Computed values

| formula | symmetry | system | functional | remark | result | experiment |
|---|---|---|---|---|---|---|
| trigonal Ag1 Te2 Y1 | P-3m1, No. 164 | - | r2SCAN+D3(BJ)-ATM | - | atomic volume 28.4 Å³/atom | - |
| trigonal Ni1 Pt1 Sb2 | P-3m1, No. 164 | - | PBEsol | - | elastic stiffness c13 102.5 GPa; elastic stiffness c33 222.2 GPa; elastic stiffness c44 51.17 GPa; polycrystalline Poisson's ratio ν (Hill average) 0.349; polycrystalline longitudinal sound velocity 4.189 km/s; transverse wave speed cT in a polycrystalline solid 2.017 km/s | - |
| FeCo2Pd | P4mm | - | r²SCAN | doubtful: it relaxed to a cell whose proportions differ from the given one's by over 8% | bulk modulus K 191 GPa | - |
| orthorhombic Al3 As2 Sb1 | Imm2, No. 44 | - | PBEsol | doubtful | static k value 12.3 | - |
| tetragonal Ba1 Mo1 Se4 | I41/a, No. 88 | - | WC | doubtful: it includes the strain energy of another functional's geometry | formation energy from the elements -0.76 eV/atom | - |
| tetragonal Al4 Fe1 Pd3 | P4/mmm, No. 123 | - | SOGGA | - | bulk modulus K 181 GPa | - |
| tetragonal Mg3BN3 (magnesium boron nitride) | P4/mmm, No. 123 | uniaxial [001] strain of +1.2% | r²SCAN | - | length of lattice vector a 3.079 Å; c lattice constant 7.936 Å; ρ 2.776 g/cm^3; mean NN distance 1.760 Å; minimum first-shell distance around N 1.343 Å; d_max from N to its first coordination shell 2.177 Å | Mg3BN3 (hexagonal, Mg3BN3(I), low-pressure phase, P63/mmc): density = 2.4 g/cm³ (calculated from lattice parameters) |
| rhombohedral ordered Cd0.6Hg0.4S | R3m, No. 160 | - | r²SCAN | - | lowest zone-centre optic mode frequency (negative when imaginary) 19.87 cm⁻¹ | - |